First-principles data

* Na-Cd compound NaCd2 (P6/mmm): r2SCAN+rVV10 D_calc 5.93 g/cm3, energy relative to the most stable decomposition products 23 meV atom⁻¹, crystal binding energy relative to isolated atoms 1.36 eV atom⁻¹, electronic density of states at the Fermi level N(EF) 0.35 per eV per atom
* BaVTeO6 (P-31c): r2SCAN+rVV10 D_calc 5.17 g/cm3, energy relative to the most stable decomposition products 59 meV atom⁻¹, crystal binding energy relative to isolated atoms 5.24 eV atom⁻¹
* SbTeTh (P4/nmm): optB86b-vdW D_calc 8.98 g/cm3, energy relative to the most stable decomposition products -52 meV atom⁻¹, electronic density of states at the Fermi level N(EF) 0.50 per eV per atom
* scandium nitride Sc5N4 (I4/m): r²SCAN D_calc 4.04 g/cm3, energy relative to the most stable decomposition products 14 meV atom⁻¹, crystal binding energy relative to isolated atoms 6.31 eV atom⁻¹, electronic density of states at the Fermi level N(EF) 0.22 per eV per atom
* hafnium titanium nitride HfTi7N8 (Fm-3m): r²SCAN D_calc 6.64 g/cm3, energy relative to the most stable decomposition products 19 meV atom⁻¹, crystal binding energy relative to isolated atoms 6.76 eV atom⁻¹, electronic density of states at the Fermi level N(EF) 0.43 per eV per atom
* palladium silver phosphide Pd5AgP (P4/mmm): r²SCAN D_calc 10.42 g/cm3, energy relative to the most stable decomposition products 6 meV atom⁻¹, crystal binding energy relative to isolated atoms 4.15 eV atom⁻¹, electronic density of states at the Fermi level N(EF) 0.38 per eV per atom
* Sc-Ag compound Sc2Ag3 (I4/mmm): r²SCAN D_calc 7.17 g/cm3, energy relative to the most stable decomposition products 21 meV atom⁻¹, crystal binding energy relative to isolated atoms 3.59 eV atom⁻¹, electronic density of states at the Fermi level N(EF) 0.62 per eV per atom
* potassium gold sulfide KAuS2 (P4/mbm): r2SCAN+rVV10 D_calc 5.19 g/cm3, energy relative to the most stable decomposition products -31 meV atom⁻¹, crystal binding energy relative to isolated atoms 3.39 eV atom⁻¹
* Y4CuTe3 (Cmmm): HSE06 D_calc 5.97 g/cm3, energy relative to the most stable decomposition products 46 meV atom⁻¹
* magnesium mercury tin phosphide MgHgSn2P4 (I-4): r2SCAN+rVV10 D_calc 4.88 g/cm3, energy relative to the most stable decomposition products 43 meV atom⁻¹, crystal binding energy relative to isolated atoms 3.16 eV atom⁻¹
* Zr4SiC3 (Cmcm): r²SCAN D_calc 6.21 g/cm3, energy relative to the most stable decomposition products 120 meV atom⁻¹, crystal binding energy relative to isolated atoms 7.16 eV atom⁻¹, electronic density of states at the Fermi level N(EF) 0.15 per eV per atom
* Cu2Ga2S3Se (C2): r²SCAN D_calc 4.74 g/cm3, energy relative to the most stable decomposition products 5 meV atom⁻¹, crystal binding energy relative to isolated atoms 3.77 eV atom⁻¹
* Mg-Mn-Ga compound Mg2MnGa6 (R-3m): r²SCAN D_calc 5.40 g/cm3, energy relative to the most stable decomposition products 75 meV atom⁻¹, crystal binding energy relative to isolated atoms 2.72 eV atom⁻¹, electronic density of states at the Fermi level N(EF) 0.26 per eV per atom
* MgNi2Sb (Fm-3m): r²SCAN D_calc 7.67 g/cm3, energy relative to the most stable decomposition products 127 meV atom⁻¹, crystal binding energy relative to isolated atoms 3.59 eV atom⁻¹, electronic density of states at the Fermi level N(EF) 0.39 per eV per atom
* cesium indium bromide Cs2InBr5 (Pnma): r2SCAN+rVV10 D_calc 4.47 g/cm3, energy relative to the most stable decomposition products 11 meV atom⁻¹, crystal binding energy relative to isolated atoms 3.03 eV atom⁻¹
* HfCuSi2 (P4/nmm): r²SCAN D_calc 8.23 g/cm3, energy relative to the most stable decomposition products 9 meV atom⁻¹, crystal binding energy relative to isolated atoms 5.39 eV atom⁻¹, electronic density of states at the Fermi level N(EF) 0.34 per eV per atom